DFT results

## the reaction Ni(Me-amd)* → Ni* + Me-amd* on Al/Ni-terminated NiAl(110) precovered with 5.3 Al(CH3) per nm², 0.94 nm² cell, Me-amd: N,N'-dimethylacetamidinate
rev-vdW-DF2 results
remark: the saddle has no imaginary mode on a rigid slab
Ni-N distance in the transition state (breaking bond): 2.12 Å
net Bader charge on the adsorbate in the transition state: -1.93 e
zero-point correction to the forward barrier: 0.01 eV

## the reaction NiCp(NO)* → Ni(Cp)* + NO* on Ni/Si-terminated NiSi(010) (axes b < a < c)
rev-vdW-DF2 results
Ni-N distance in the transition state (breaking bond): 2.35 Å
magnitude of the transition state's imaginary frequency (rigid slab): 91 cm-1
net Bader charge on the adsorbate in the transition state: -1.88 e
zero-point correction to the forward barrier: -0.03 eV